formula  space group  theory  result
rhombohedral Am₆ZrO₁₂  #148  r²SCAN  modulus of rigidity 65.6 GPa; Young's modulus 173 GPa; transverse contraction ratio 0.32; calculated density 10.4 g/cc; bulk modulus under hydrostatic loading 158 GPa; universal anisotropy index (5G_V/GR + KV/KR − 6) 0.06
trigonal W₂MoTe₂Se₄  #156  r2SCAN+rVV10  average W Bader charge 0.93 e; average Mo Bader charge 1.09 e; average Te Bader charge -0.32 e; average Se Bader charge -0.58 e